| crystal | symmetry | theory | result | expt. |
|---|---|---|---|---|
| NbMn2P12 | C2/c | r²SCAN | elastic stiffness C44 108 GPa; elastic stiffness C55 132 GPa; elastic stiffness C66 120 GPa; elastic stiffness C15 9.2 GPa; elastic stiffness C25 5.0 GPa; elastic stiffness C35 -8.3 GPa | - |
| Na8As2S | C2/m | HSE | computed Eg (direct) 0.87 eV; computed Eg (with SOC) 0.81 eV | - |
| orthorhombic LaCrSi (lanthanum chromium silicide) | Pnma, orthorhombic | r²SCAN | principal component of the electric field gradient at the lanthanum site 9.40 ×10²¹ V/m²; La-site field-gradient asymmetry parameter 0.31; La quadrupolar coupling magnitude 46.8 MHz; highest La NQR frequency 9.94 MHz; principal component of the electric field gradient at the chromium site 0.90 ×10²¹ V/m²; Cr-site field-gradient asymmetry parameter 0.82 | - |
| orthorhombic BaSrZnSe₃ (barium strontium zinc selenide) | Pnma, orthorhombic | r2SCAN+rVV10 shifted to the HSE06 gap | refractive index along the a axis at 589 nm 2.49; refractive index for 589 nm light polarised parallel to the b-axis 2.50; nc(589 nm) 2.49 | - |
| AgMnPdO4 | Imma | r2SCAN+U | K/G 4.91; longitudinal wave speed cL 5.38 km/s; S-wave velocity VS 2.15 km/s; average sound velocity 2.44 km/s; Debye temperature θD 316 K; minimum lattice contribution to the thermal conductivity 1.0 W m-1 K-1 | - |
| hexagonal Fe₃Ge | - | r²SCAN | mean net atomic charge of Fe from Bader analysis 0.16 e; mean net atomic charge of Ge from Bader analysis -0.47 e | - |
| trigonal Ta₃VCr₇Al intermetallic | P3m1, trigonal | r²SCAN | number of 3p electrons per aluminum atom in filled states 2.4; occupied Al 3p band center relative to the Fermi level -3.09 eV | - |
| orthorhombic Ag₂GeSe₂S | Cmc2₁, orthorhombic | r2SCAN+rVV10 | elastic stiffness C11 55.3 GPa; elastic stiffness C12 47.5 GPa; elastic stiffness C13 36.0 GPa; elastic stiffness C22 83.9 GPa; elastic stiffness C23 46.1 GPa; elastic stiffness C33 83.4 GPa | - |
| tetragonal CoRu₂Ir₉ intermetallic | P4/mmm, tetragonal | r²SCAN | formation energy from the elements -0.03 eV/atom | - |
| monoclinic Sb₄O₅F₂ | P2₁, monoclinic | r2SCAN+rVV10 | number of 5s electrons per antimony atom in filled states 1.6; normalized first moment of the occupied Sb 5s projected density of states about the VBM -6.18 eV; number of 5p electrons per antimony atom in filled states 1.5; normalized first moment of the occupied Sb 5p projected density of states about the VBM -3.81 eV; number of 2p electrons per oxygen atom in filled states 5.0; normalized first moment of the occupied O 2p projected density of states about the VBM -3.39 eV | - |
| RbF·H2O | Pnma | r²SCAN | elastic stiffness C11 29.9 GPa; elastic stiffness C12 14.1 GPa; elastic stiffness C13 19.7 GPa; elastic stiffness C22 41.9 GPa; elastic stiffness C23 14.6 GPa; elastic stiffness C33 34.0 GPa | - |
| rock-salt MnTe | Fm-3m | GW (G₀W₀@r2SCAN) | computed band gap Eg 1.00 eV | MnTe (NiAs type, P63/mmc): optical gap 1.3 eV (approximate value) |